Simulation summary

rev-vdW-DF2 run on SiH3N(C(CH3)(NCH3))(CH3)/Ru(10-15) finished: shortest N–Ru bond length between adsorbate and surface = 2.09 angstrom, shortest C–Ru bond length between adsorbate and surface = 2.12 angstrom, shortest Si–Ru bond length between adsorbate and surface = 2.38 angstrom, shortest H–Ru bond length between adsorbate and surface = 1.69 angstrom, longest C–N bond in the adsorbed species = 1.48 angstrom, C–C bond length in the adsorbate = 1.51 angstrom